{"compound": "rhombohedral AlS", "space_group": "#160", "method": "r2SCAN+rVV10 with the gap of HSE06, with independent particles", "k (film, λ = 633 nm)": 0.00, "real part of the film's complex refractive index at 633 nm": 2.48}
{"compound": "Ba2HfTiO6", "space_group": "P4mm", "method": "r2SCAN with the gap of HSE06, with independent particles", "k (film, λ = 633 nm)": 0.00, "real part of the film's complex refractive index at 633 nm": 2.14}